crystal  symmetry  case  theory  remark  result
Ba₃O₉ScSn₂  P-3m1  point defect Ti_Sn, substituted fraction x = 1/6  hybrid DFT (HSE06)  doubtful: the cells may be in different spin or electronic states, so their differences needn't come from the stated change  DOS near E_F (about ±0.4 eV) 0.014 states/eV per atom; cell spin magnetic moment 3 μ_B; maximum spin magnetic moment on a single atom 0.754 μ_B
F₆LiTc  Fm-3m  neutral point defect V_F, 32-atom simulation cell  DFT-PBEsol  doubtful: the average over energy may be far from the value at the Fermi level itself, and can even change the other way  DOS near E_F (about ±0.4 eV) 1.032 states/eV per atom
AsFe₂NSr  Cmcm  point defect Ni_As, substituted fraction x = 1/6  DFT-PBEsol  doubtful  DOS near E_F (about ±0.4 eV) 0.676 states/eV per atom; spin polarization ratio near the Fermi energy 1.40 %; cell spin magnetic moment 2.067 μ_B; maximum spin magnetic moment on a single atom 1.825 μ_B
C₄N₃OTi₈  R-3m  neutral point defect V_Ti (next to 3 C, 2 N and 1 O), 32-atom simulation cell  DFT-PBEsol  -  DOS near E_F (about ±0.4 eV) 0.279 states/eV per atom
Al₃Cu₃Nb₂Ni₃Ti  Imm2  -  hybrid DFT (HSE06)  -  DOS near E_F (about ±0.4 eV) 0.288 states/eV per atom; formation energy referenced to the F-43m phases of TiNiCuAl and NbNiCuAl -17.83 meV atom⁻¹
LuScGe2  Pm  -  SCAN  -  DOS near E_F (about ±0.4 eV) 0.455 states/eV per atom
CeNi9Si2  I41/amd  neutral Ni vacancy (12-fold site), 24-atom cell  DFT-PBEsol  -  DOS near E_F (about ±0.4 eV) 1.223 states/eV per atom
Hf2ZrNi2Si3  C2/m  Pd substituting for Ni (site 1 of 2), 1 in 12  DFT (r2SCAN)  -  DOS near E_F (about ±0.4 eV) 0.484 states/eV per atom
Mn5Si3-type Si₃Y₅  -  -  SG4  -  DOS near E_F (about ±0.4 eV) 0.670 states/eV per atom
Se₄TeV  P-1  -  r2SCAN+rVV10  -  DOS near E_F (about ±0.4 eV) 0.378 states/eV per atom
Au₁₂CuIn₃  P4/mmm  -  hybrid DFT (HSE06)  -  DOS near E_F (about ±0.4 eV) 0.268 states/eV per atom
CuIn₂MnS₄  I-42m  neutral point defect V_In, 32-atom simulation cell  DFT (LDA)  -  DOS near E_F (about ±0.4 eV) 0.203 states/eV per atom; spin polarization ratio near the Fermi energy -46.68 %; cell spin magnetic moment 19.48 μ_B; maximum spin magnetic moment on a single atom 4.579 μ_B
Cs₃O₄Os  I4/mmm  neutral point defect V_Cs (8-fold site), 32-atom simulation cell  DFT-PBEsol  -  DOS near E_F (about ±0.4 eV) 0.512 states/eV per atom; spin polarization ratio near the Fermi energy 43.69 %; cell spin magnetic moment 3 μ_B; maximum spin magnetic moment on a single atom 0.310 μ_B
Ca₂GaIn₈  Cmmm  point defect Sn_In (site 3 of 3), substituted fraction x = 1/24  DFT (r2SCAN)  -  DOS near E_F (about ±0.4 eV) 0.419 states/eV per atom
Y2Pd3AgAl4  C222  -  DFT-PBEsol  -  DOS near E_F (about ±0.4 eV) 0.601 states/eV per atom
P₃SSe₄Y₈  R-3m  -  hybrid DFT (HSE06)  -  DOS near E_F (about ±0.4 eV) 0.292 states/eV per atom